strontium indium molybdenum oxide (Sr$_{2}$InMoO$_{6}$) (space group #14)
functional: r²SCAN+U
electron effective mass m$_{e}$* at 3° from a: 2.8 mₑ
effective electron mass in the b direction: 2.8 mₑ
electron m* at 3° relative to the a–b plane normal: 7.7 mₑ

Pd7Bi2Se2 (space group C2/m)
functional: DFT-r2SCAN
real dielectric function ε$_{1}$(633 nm): -0.19
ε$_{2}$ at 633 nm: 19

Sr$_{4}$Rh intermetallic (space group #64)
functional: r²SCAN+rVV10
imaginary part of the interband dielectric function at 0.5 eV: 45
imaginary part of the interband dielectric function at 0.75 eV: 40
imaginary part of the interband dielectric function at 1 eV: 26
imaginary part of the interband dielectric function at 1.25 eV: 17
imaginary part of the interband dielectric function at 1.5 eV: 12
imaginary part of the interband dielectric function at 2 eV: 7.4

Tb$_{3}$Ga$_{2}$ intermetallic (space group #140)
functional: DFT-r2SCAN
average volume per atom: 25.2 Å³ per atom

barium rhodium boride (Ba$_{3}$Rh$_{7}$B$_{2}$) (space group #166)
functional: DFT-r2SCAN
remark: metallic, and in good metals electrons carry most of the heat
B/G ratio: 2.69
v$_{l}$: 4.30 km s⁻¹
speed of sound (transverse waves): 2.15 km s⁻¹
average sound speed v$_{avg}$: 2.41 km s⁻¹
Debye characteristic temperature: 276 K
lower limit of lattice thermal conductivity: 0.71 W m-1 K-1

CoIr$_{3}$ intermetallic (space group #47)
functional: DFT-r2SCAN
N(E$_{F}$) including spin-orbit coupling: 0.86 per eV per atom
spin-orbit-corrected cohesive energy E$_{coh}$: 5.93 eV/atom

Hf$_{3}$Mo$_{3}$AsP$_{2}$ (space group #189)
functional: DFT-r2SCAN
400–700 nm absorption cross section per volume of a sphere in water in the small-particle limit: 7.8 μm²/μm³
700–1350 nm absorption cross section per volume of a sphere in water in the small-particle limit: 3.4 μm²/μm³

CaHI$_{2}$ (space group #12)
functional: DFT-HSE06
calculated E$_{g}$^dir: 5.02 eV
calculated band-gap energy (incl. SOC): 4.62 eV
calculated E$_{g}$^dir (with SOC): 4.66 eV

C$_{8}$H$_{8}$Cl$_{2}$CuNO$_{2}$ (space group #2)
functional: r²SCAN+rVV10 shifted to the HSE06 gap
n$_{∞}$: 1.86
high-frequency dielectric constant: 3.47
real refractive index (589 nm): 1.95
birefringence Δn at long wavelengths: 0.312
birefringence at 589 nm: 0.385
V-number: 9.6

wolframite-type GaTaO$_{4}$ (space group #13)
functional: DFT-r2SCAN
occupation n_2p per O atom: 4.9
centre of gravity of the occupied O 2p states with respect to the top of the valence band: -2.33 eV

cesium strontium osmium oxide (CsSr$_{2}$OsO$_{5}$) (space group #71)
functional: DFT-r2SCAN
⟨V$_{Bader}$⟩(Cs): 29.6 Å3
⟨V$_{Bader}$⟩(Sr): 16.6 Å3
⟨V$_{Bader}$⟩(Os): 10.8 Å3
⟨V$_{Bader}$⟩(O): 13.9 Å3

Zr$_{5}$Rh$_{3}$ intermetallic (space group #193)
functional: DFT-r2SCAN
⟨V$_{Bader}$⟩(Zr): 15.8 Å3
⟨V$_{Bader}$⟩(Rh): 24.9 Å3

Pt$_{6}$CuGa intermetallic (space group #123)
functional: DFT-r2SCAN
average volume per atom: 14.7 Å³ per atom

CaSe (space group P63/mmc)
functional: r²SCAN+rVV10
m$_{n}$* parallel to the (001) plane: 0.42 mₑ
electron mass parallel to the c-axis: 0.76 mₑ

Ra3Ni2H12 (space group P-3m1)
functional: DFT-r2SCAN
N(E$_{F}$) including spin-orbit coupling: 0.08 per eV per atom

Ta$_{2}$CoAl$_{3}$ intermetallic (space group #194)
functional: DFT-r2SCAN
elastic modulus c$_{11}$: 344 GPa
elastic modulus c$_{12}$: 95.0 GPa
elastic modulus c$_{13}$: 99.2 GPa
elastic modulus c$_{33}$: 341 GPa
elastic modulus c$_{44}$: 135 GPa